Simulation summary

At the DFT-r2SCAN level, CaIrAl₄As₂ (calcium iridium aluminum arsenide) (R3̄m) shows a magnetic moment per atom of 0.00 Bohr magnetons per atom.

According to DFT-r2SCAN, alpha-tin monoselenide (Pnma) has a magnetic moment per atom of 0.00 Bohr magnetons per atom.

At the DFT-r2SCAN level, Mn4Al3Si5 (P2) shows a magnetic moment per atom of 0.00 Bohr magnetons per atom.

At the DFT-r2SCAN level, Ni₃BeSi₄ (nickel beryllium silicide) (R3̄m) shows a magnetic moment per atom of 0.00 Bohr magnetons per atom.